Simulation summary

| Compound | System | Theory | Remark | Bond length d(O-O) [Å] | Highest local vibrational mode frequency of the defect (harmonic, frozen host) [cm-1] | Mean Bader charge on those oxygen atoms [e] |
|---|---|---|---|---|---|---|
| low-density amorphous InGaZnO4 (mass density 5.53 g/cm³) containing an O_i defect | charge 0, as a peroxide ion, with O bonded to In at 2.29 Å, In at 2.29 Å, and O bonded to In at 2.12 Å, In at 2.22 Å, In at 2.31 Å | r2SCAN | a learned potential made the glass | 1.529 | 812 | -0.72 |